Calculated properties

- ordered Ga0.875Al0.125As (space group No. 216), Ir(Ga) defect, chemically ordered alloy, 4a site, 4 As neighbors, mean bond length 2.46 Å: r2SCAN meta-GGA nearest-neighbor Ir-As distance (charge state -1) 2.37 Å, displacement of Ir from the lattice site in charge state -1 0.12 Å
- ordered AlSb0.125As0.875 (space group No. 216), Ir(Al) defect, ordered alloy, 16e site, 3 As + 1 Sb neighbours at a mean 2.49 Å: r2SCAN meta-GGA (remark: this charge state isn't settled) nearest-neighbor Ir-As distance (charge state 0) 2.40 Å, displacement of Ir from the lattice site in charge state 0 0.21 Å